DFT results

Cs₂BaTe₂ (P3̄m1); HSE06 hybrid DFT; calculated E_g (direct): 2.98 eV; calculated fundamental gap including spin–orbit effects: 2.60 eV